Calculated properties

formula & space group & case & method & nearest-neighbor distance of Bi in bulk, q = 0 [Å] & Lowdin charge of Bi, bulk defect in charge state 0 [e] & relaxation volume in the bulk, charge state 0 [Å^3] \\
\hline
GaAs & F-43m & Bi on As's site at the As core of the 90° Shockley partial, Burgers vector 1/6⟨112⟩, line along ⟨110⟩, glide plane (111), core structure: glide set, with the double-period reconstruction, one defect per 16.0 Å of line & r²SCAN & 2.64 & 0.20 & 15.7 \\